DFT results

Formula, System, Functional, Remark, Result
bare Rh(111) substrate, "ordered monolayer of the alkyne C8H6 (R-C≡CH → RCC* + ½ H2, R = phenyl), packing density 4.6 molecules/nm², 2 per supercell", rev-vdW-DF2, this kind of calculation missed its lab check; such changes were mostly too negative, WF shift vs. uncoated substrate -1.61 eV
unfunctionalized NiAl(110), "ordered monolayer of C6H6O (R-OH → RO* + ½ H2, R = phenyl), packing density 4.33 molecules/nm², 2 per supercell", optB88-vdW on rev-vdW-DF2 geometries, this kind of calculation missed its lab check; such changes were mostly too negative; noisy by about 0.05 eV, WF shift vs. uncoated substrate -1.35 eV
bare rutile TiO2(110), "ordered monolayer of the thiol C12H10S (R-SH → RS* + H*, R = biphenyl-4-yl, H* on a surface anion), packing density 3.49 molecules/nm², 2 per supercell", BEEF-vdW on rev-vdW-DF2 geometries, this kind of calculation missed its lab check; sensitive to the slab's thickness; such changes were mostly too negative, "change in work function after coating, taken as the vacuum-level step with band bending neglected -0.74 eV"
bare Ta(110) substrate, "ordered monolayer of the phosphonic acid C11H25O4P (R-PO(OH)2 → RPO3H* + ½ H2, R = 11-hydroxyundecyl), packing density 4.35 molecules/nm², 1 per supercell", r2SCAN+rVV10 on rev-vdW-DF2 geometries, this kind of calculation missed its lab check; such changes were mostly too negative, WF shift vs. uncoated substrate -2.71 eV
bare rutile SnO2(110), "ordered monolayer of the carboxylic acid C13H23F3O2 (R-COOH → RCOO* + H*, R = 12,12,12-trifluorododecyl, H* on a surface anion), packing density 2.33 molecules/nm², 1 per supercell", r2SCAN+rVV10 on rev-vdW-DF2 geometries, this kind of calculation missed its lab check; sensitive to the slab's thickness; such changes were mostly too negative, "change in work function after coating, taken as the vacuum-level step with band bending neglected -1.13 eV"
"hydroxylated wurtzite ZnO(0001), with 5.6 bridging OH per nm²", "ordered monolayer of the aminosilane C8H21NSi (O-H* + R-SiMe2(NMe2) → O-SiMe2R* + HNMe2, R = butyl), packing density 2.22 molecules/nm², 2 per supercell", optB88-vdW on rev-vdW-DF2 geometries, this kind of calculation missed its lab check; the polar slab has an unscreened field; such changes were mostly too negative, "change in work function after coating, taken as the vacuum-level step with band bending neglected 0.67 eV"
unfunctionalized RuO2(110), "ordered monolayer of the amine C6H7N (R-NH2 → RNH2*, R = phenyl), packing density 2.55 molecules/nm², 1 per supercell", rev-vdW-DF2, "this kind of calculation missed its lab check; r2SCAN+rVV10's magnetism here may be an artefact; such changes were mostly too negative; without spin, though the layer may be magnetic", WF shift vs. uncoated substrate -1.45 eV
bare Pt(111) substrate, "ordered monolayer of the carboxylic acid C12H25NO2 (R-COOH → RCOO* + ½ H2, R = 11-aminoundecyl), packing density 4.28 molecules/nm², 2 per supercell", r2SCAN+rVV10 on rev-vdW-DF2 geometries, this kind of calculation missed its lab check; such changes were mostly too negative, WF shift vs. uncoated substrate -2.72 eV
bare Pd(111) substrate, "ordered monolayer of the carboxylic acid C9H18O2 (R-COOH → RCOO* + ½ H2, R = octyl), packing density 4.36 molecules/nm², 2 per supercell", rev-vdW-DF2, this kind of calculation missed its lab check; r2SCAN+rVV10's magnetism here may be an artefact; such changes were mostly too negative, WF shift vs. uncoated substrate -1.23 eV
bare Cu(110) substrate, "ordered monolayer of the amine C18H39N (R-NH2 → RNH2*, R = octadecyl), packing density 4.46 molecules/nm², 2 per supercell", BEEF-vdW on rev-vdW-DF2 geometries, this kind of calculation missed its lab check; such changes were mostly too negative; a thicker slab binds a little more weakly, WF shift vs. uncoated substrate -2.46 eV
bare AlN(10-10), "ordered monolayer of the carboxylic acid C5H10O2 (R-COOH → RCOO* + H*, R = butyl, H* on a surface anion), 4.32 molecules per nm², 2 per cell", r2SCAN+rVV10 on rev-vdW-DF2 geometries, this kind of calculation missed its lab check; such changes were mostly too negative, "change in work function after coating, taken as the vacuum-level step with band bending neglected -0.80 eV"